Computed values

GaP, complex formed by Si incorporated on the Ga sublattice and Te incorporated on the P sublattice, charge 0, atom: Te with 3 Ga at 2.61 Å, part of the defect | HSE06 ΔSCF on r2SCAN geometries (remark: such values missed their lab check, which had only other elements; one k-point can split like atoms by about 0.3 eV) | core-level Te 3d binding-energy shift (relative to Te on P's site at charge +1) -0.79 eV